Calculated properties

| Formula | Space group | Case | Method | Result | experimental value |
|---|---|---|---|---|---|
| ZnAl2Se4 | C2/m | - | r²SCAN | bulk modulus 63 GPa | ZnAl2Se4 (defect chalcopyrite, I-4): bulk modulus 43.7 GPa (second-order Birch-Murnaghan fit, high-pressure X-ray diffraction) |
| ScZr5O9Se2F | Pmm2 | - | r²SCAN | shear modulus 52 GPa; Young's modulus 128 GPa | - |
| Zr2CO6 | P-1 | - | r2SCAN+rVV10 | energy above competing phases 44 meV/atom | - |
| Th4CoPd14In | C2/m | - | PBEsol | density 12.51 g/cm³; energy above competing phases 56 meV/atom; states at Fermi level 0.24 per eV per atom | - |
| Ag4Cu5O10 | P-1 | - | r²SCAN | formation energy -0.5 eV/atom | - |
| La2Re3O9 | P63/m | (0001) face | r²SCAN | surface energy 1.3 J/m2 | - |
| RuO(NO3)2 | P-421m | - | r2SCAN+rVV10 | largest atomic moment 0.50 μB; magnetisation 0.00 T; lead of parallel spins over the best other order -28 meV per magnetic atom | - |
| Li6SbTeI | Imm2 | - | a learned potential, on a structure that the potential relaxed and DFT didn't | volume by a learned potential, on a structure that it relaxed and DFT didn't 23.67 Å³ per atom; formation energy by a learned potential, on a structure that it relaxed and DFT didn't -1.001 eV per atom; energy above rivals by a learned potential, on a structure that it relaxed and DFT didn't 48 meV per atom | - |